Simulation summary

PBE0@PBE run on ordered BiInSe0.5Te2.5, freestanding sheet finished: calculated E_g (direct) = 1.811 eV
optB88-vdW run on trigonal tellurium, applied [1-100]–[0001] shear of +1.5% finished: E(ε) − E(0) = 1.116 meV/atom, shearing stress (τ) = 0.590 GPa
r2SCAN0 run on stannite-type Cu2HgSnSe4, +4.5% [001] uniaxial strain finished: calculated E_g (direct) = 1.088 eV; vs measured: unstrained Cu2HgSnSe4 (stannite, I-42m): band gap = 0.17 eV (300 K, direct)
PBE run on BiPd in P2_1/c, #14 finished: smallest separation between any palladium atom and another atom = 2.885 Å